Simulation summary

PBEsol gives RhNiZnGa [No. 216] a density of states within about 0.2 eV of the Fermi energy of 0.510 states/eV per atom and an average electron speed at the Fermi level of 4.545 10⁵ m/s.
LDA gives Cs2InF5 [No. 123] (+1.5% (001) biaxial strain) a calculated band gap Eg of 4.89 eV.
PET-MAD-S 1.6 (machine-learned potential) gives Ag4Ga4SeSTe6 [No. 6] a formation energy from the elements of -0.19 eV/atom.
PBEsol gives ordered Mg0.5Cd0.5Te [No. 38] (under uniaxial strain of +2% in the [010] direction) an average volume per atom of 34.0 A^3/atom.